DFT results

InGaZnO₄ with an amorphous structure, O atom (bonded to 2 Ga and 1 Zn at 1.83 to 2.15 Å), defect-free, melt-quenched sample 2; LAK on r2SCAN geometries (remark: such values missed their lab check; a learned potential made the glass; the sign means little, as η is near 1); C_Q(¹⁷O) 3.94 MHz
reaction of [Pt(H₂O)₄]²⁺ with NH₂OH in water to give [Pt(NH₂OH)(H₂O)₃]²⁺ and H₂O, ligand, in any protonation state: hydroxylamine; r2SCAN-D4/SMD//B3LYP-D4 with 12 explicit outer waters (remark: the same calculation in ωB97M-V/SMD missed its lab check; the method's mean absolute error on like measurements is 1.9 log units); log stability constant (log₁₀ K) at 25 °C 13.1
Si substituting for Ti at the metastable form of the coincidence interface of C54 TiSi2(001) with N-terminated wurtzite AlN(000-1), antisite coverage of one per 0.79 nm², surface unit cells matched 4:9, relative rotation 0.1°, 2.5% and 1.9% strain on AlN, a < b < c setting; DFT-PBEsol (remark: not checked against measurements; an idealized interface, with no sites tried inside the AlN; the clean interface may be only metastable; the antisite atom relaxes over 1 Å off that site); solute binding energy at the most stable site relative to a substitutional site in bulk TiSi₂, negative if bound -3.25 eV
Ge3≡Ge• dangling bond near the GeO₂/Ge(001) interface, 1.5 Å into the Ge from interface 2, total charge 0, reaction: Ge• + H2 → Ge-H + H; hybrid DFT (HSE06) (remark: one path at one site in one model; the released atom ends up bonded, not free; not checked against measurements); initial-state energy on the reaction path, measured from the bare neutral dangling bond and isolated H₂ 0.37 eV; E(separated products) − E(separated reactants) 1.72 eV
SiCl(CH₃)₂(N(CH₃)₂) + SiH₃CH₃ product channel of the gas-phase SiCl(CH₃)₃ + SiH₃N(CH₃)₂ reaction; r2SCAN-D4//ωB97X-D3(BJ) (remark: not checked against measurements); ΔrH(298 K) -15.8 kJ mol⁻¹
nonpolar o-phase (Pbcn) Hf₀.₅Zr₀.₅O₂ (100) film with 6 layers of metal ions and vacuum on both sides, uncapped, strained +1.5% along both in-plane axes, Hf and Zr each occupying every other cation plane, face indexed on a 4.9 × 5.7 × 5.2 Å lattice; one-shot HSE06 on r2SCAN+rVV10 orbitals and geometries (remark: not checked against measurements); surface energy γ (mean of both faces, relative to the equally strained crystal) 1.75 J/m²; total energy referenced to the zero-strain bulk monoclinic phase (space group P21/c) 642.0 meV per cation; E_bulk(parent crystal, same strain) − E_bulk(monoclinic P21/c, unstrained) 85.5 meV per cation
antipolar orthorhombic (Pbca) ZrO₂ doped with 6.25 cat.% Be, charge-compensated by oxygen vacancies on 3.12% of the O sites, σ = 0, single SQS configuration, Zr₃₀Be₂O₆₂; r2SCAN+rVV10; cell volume normalised by the number of cation sites 33.66 Å^3
isolated neutral In–Sn atom pair, lowest electronic state found, relative to the separated-atom limit; scalar-relativistic PBE0 (remark: not checked against measurements); pair potential V(r) at r = 0.35 Å 9164.9 eV; pair potential V(r) at r = 0.4 Å 6362.9 eV; pair potential V(r) at r = 0.45 Å 4623.2 eV; pair potential V(r) at r = 0.5 Å 3445.2 eV; pair potential V(r) at r = 0.6 Å 1959.6 eV; pair potential V(r) at r = 0.7 Å 1133.3 eV
amorphous Al₂O₃ with 7.2 OH/nm², reaction O-H* + Mo(NMe2)4 → O-Mo(NMe2)3* + HNMe2 (Mo(NMe2)4 = tetrakis(dimethylamido)molybdenum) at a full inhibitor layer of (dimethylamino)trimethylsilane (bound by SiMe3(NMe2) + H* → SiC3H9* + C2H7N; 2.7 per nm²), less one molecule per cell,, lateral cell area 1.11 nm², under 10 Pa of gas; transition-state theory on r2SCAN+rVV10 (remark: not checked against measurements; its electronic state is in doubt; one patch of a glass that a learned potential made; the slab has a lower form; with estimated vibrations); Arrhenius parameter Ea for the rate constant from the adsorbed state at 250 °C 0.98 eV; log10 of the prefactor of the reaction from the adsorbed state in s⁻¹ at 250 °C 10.2; log10 of the forward rate constant from the adsorbed state (s⁻¹) at 250 °C 0.8; lg(k_rev/s⁻¹), T = 250 °C 6.5; log10 γ (γ = reaction probability per collision) at 250 °C -10.5
4H-SiC, C_Si-v_Si pair, 4H polytype, charge -1, spin 3/2, on the hexagonal site of Si and the quasi-cubic site of Si, about Cs symmetry, nucleus: Si with 4 C at 1.82 to 1.90 Å, 3.79 Å from the atom with the most spin, mean of 2 alike; hybrid DFT (HSE06); spin density integrated over the atom's Voronoi cell 0.005 electrons; atomic s spin population ρs (PAW sphere) -0.003 electrons; p contribution to the site's PAW-sphere spin magnetisation -0.006 electrons; integrated d spin density inside the atomic PAW sphere 0.009 electrons
the reaction CH3CCCCH3* → CH3CCCCH2* + H* on Co/Si-terminated CoSi2(110); harmonic transition-state theory on rev-vdW-DF2 (remark: this method missed its lab check on barriers); log₁₀ of the forward rate constant kf (s⁻¹) at 200 °C 7.4; log₁₀ of the forward rate constant kf (s⁻¹) at 300 °C 8.2; log₁₀ of the forward rate constant kf (s⁻¹) at 400 °C 8.7; log₁₀(k_−1/s⁻¹), reverse step, per site with θ = 1 for each reacting adsorbate, T = 300 °C 9.1
Sn adatom on free-standing monovacancy graphene (one C atom missing), where the adatom comes to rest; r2SCAN+rVV10; net Bader charge of Sn 1.01 e; Hirshfeld magnetic moment of Sn 0.00 μ_B; net spin magnetization 0 μ_B; minimum Sn–C distance 2.12 Å